Simulation summary

| formula | space group | system | functional | result |
|---|---|---|---|---|
| BaV2TeO8 | P21/c | Mo on V's site, site 4e at 0.49 0.16 0.41 | r2SCAN with HSE06 band edges | ΔEb (classical, nonradiative hole capture, q = 0) 0.54 eV |
| triclinic SnMnLaCaO₆ | P1 | - | r2SCAN | Curie–Weiss temperature 2.9 K |
| MgPd6Au2 | P42/mnm | 197Au Mössbauer spectrum | r2SCAN | ΔEQ(Au) -0.70 mm/s; Vzz(Au) -6.53 ×10²¹ V/m²; EFG asymmetry (Au) 0.22 |
| Im-3m Mo(100) on Cc BiScO3(010) | - | - | r2SCAN+rVV10 | interface dipole potential -0.28 eV |
| monoclinic Sr₂IrO₈H₈ | P2₁/c | 193Ir Mössbauer spectrum | r2SCAN | ΔEQ(Ir) -5.75 mm/s; Vzz(Ir) -34.2 ×10²¹ V/m²; EFG asymmetry (Ir) 0.76 |
| rhombohedral Zn₂Au₄AgMg | R3̄m | - | r2SCAN | Vzz(Ag) -0.07 ×10²¹ V/m² |
| tetragonal Fe₂Mn | I4/mmm | - | r2SCAN + SOC | MAE/V -1.46 MJ/m³; magnetic anisotropy energy (MAE) -0.11 meV per magnetic atom |
| La2CoIn | P4/mmm | - | r2SCAN + SOC | MAE/V -0.26 MJ/m³; magnetic anisotropy energy (MAE) -0.18 meV per magnetic atom |
| monoclinic NbTa₁₀ | C2/m | - | r2SCAN | CIE b* -4 |
| rhombohedral LiSr₃Be₃B₃O₉F₄ | R3m | - | r2SCAN | square root of the c-axis mean-square displacement (MSD) of Li at 298 K 0.135 angstrom; r.m.s. amplitude of thermal vibration of Li transverse to the c-axis at T = 298 K 0.127 angstrom; square root of the c-axis mean-square displacement (MSD) of Sr at 298 K 0.092 angstrom; r.m.s. amplitude of thermal vibration of Sr transverse to the c-axis at T = 298 K 0.091 angstrom; square root of the c-axis mean-square displacement (MSD) of Be at 298 K 0.091 angstrom; r.m.s. amplitude of thermal vibration of Be transverse to the c-axis at T = 298 K 0.082 angstrom |
| Cd2Re2O7 | Fd-3m | - | BLYP | m_spin(Re) 0.00 μB |
| BaIr2F12 | P-1 | 193Ir Mössbauer spectrum | r2SCAN+rVV10 | ΔEQ(Ir) 6.38 mm/s; Vzz(Ir) 41.4 ×10²¹ V/m²; EFG asymmetry (Ir) 0.06 |
| rhombohedral NpK₃Sb₃Se₈ | R3̄m | - | r2SCAN+rVV10 | shortest Np–Se bond length 2.83 angstrom; shortest Sb–Se bond length 2.88 angstrom; shortest K–Se bond length 3.28 angstrom |
| orthorhombic OsSrK₂O₅ | Immm | - | r2SCAN | Vzz(Os) -5.00 ×10²¹ V/m²; EFG asymmetry (Os) 0.65; Os quadrupolar coupling magnitude 104 MHz; highest nuclear quadrupole resonance frequency of osmium 55.5 MHz |
| orthorhombic Li₄CaB₂O₆ | Pnnm | electrons in the conduction band | r2SCAN + SOC | Seebeck coefficient (1e+21 cm⁻³ doping, 300 K) -22 μV K⁻¹ |
| Cs3RbAg2F9 | P-3m1 | - | r2SCAN shifted to the HSE06 gap | optical absorption coefficient for vertical transitions at a wavelength of 589 nm 47 per μm |